Simulation summary

formula  case  functional  remark  quadrupole coupling C_Q of ¹⁷O [MHz]
InGaZnO4 in a low-density amorphous state at 5.53 g/cm³  O atom (bonded to 1 In and 3 Zn at 1.94 to 2.12 Å), pristine structure from quench run 7  HSE06 on r2SCAN geometries  such values missed their lab check; a learned potential made the glass  3.44